Simulation summary

r²SCAN predicts that Ni<sub>3</sub>CuO<sub>7</sub> (P-1, triclinic) has a mean atomic volume of 10.3 Å³ per atom.
r2SCAN with independent particles and HSE06's gap, at long wavelengths predicts that Ga<sub>2</sub>Se<sub>5</sub> (I4/m, tetragonal) has an independent-particle birefringence Δn in the long-wavelength limit of 0.723 and a static refractive index in the independent-particle approximation of 3.25.
r²SCAN predicts that the (10-10) surface of Mo2GeSi (P-6m2) has a surface energy γ of 2.27 J/m^2.
r2SCAN+rVV10 predicts that In<sub>2</sub>BiS<sub>4</sub>(111) (P4/nnc, tetragonal) has a surface energy γ of 0.47 J/m^2.
Boltzmann equation in the hybrid HSE06 predicts that Sr<sub>2</sub>Al<sub>2</sub>TiGeO<sub>12</sub>B<sub>2</sub> (R-3, rhombohedral) (temperature: 300) has a mean relative phonon linewidth at 300 K (HSE06) of 2.0 % and a relative weight of the Wigner coherence term in κ<sub>lat</sub> at 300 K (BTE with the HSE06 hybrid functional) of 11.79 %.
r²SCAN gives Y<sub>4</sub>Si<sub>3</sub>H<sub>4</sub>Br<sub>4</sub>F<sub>10</sub> (C2/m, monoclinic) a net magnetization of 0.00 Bohr magnetons per atom.
r²SCAN predicts that Rb<sub>4</sub>O (Pbam, orthorhombic) (spin-orbit: if heavy) has a ρ(300 K) for 8 nm × 8 nm wire (r2SCAN, SOC-corrected where applicable) of 33.4 uOhm cm.
r²SCAN predicts that InNb<sub>2</sub>Ti<sub>2</sub> (I4/mmm, tetragonal) has an E<sub>hull</sub> (compound itself excluded from the hull) of -8 meV atom⁻¹ and a density of states at the Fermi level of 0.90 per eV per atom.
r²SCAN predicts that Be<sub>2</sub>Ir<sub>3</sub>Dy (P6/mmm, hexagonal) has a ρ<sub>calc</sub> of 14.63 g/cm3, an E<sub>hull</sub> (compound itself excluded from the hull) of 29 meV atom⁻¹ and a density of states at the Fermi level of 0.55 per eV per atom.
r2SCAN, from the optical spectrum predicts that silver tungsten molybdenum oxide (Ag2WMoO6) (Fm-3m) has a Drude plasma frequency of 4.80 eV.
r2SCAN+U predicts that Mo<sub>2</sub>P<sub>4</sub>O<sub>15</sub> (P2<sub>1</sub>, monoclinic) has a mean atomic volume of 13.8 Å³ per atom.
r²SCAN gives SnHgSrBa (P4/nmm, tetragonal) a net magnetization of 0.00 Bohr magnetons per atom.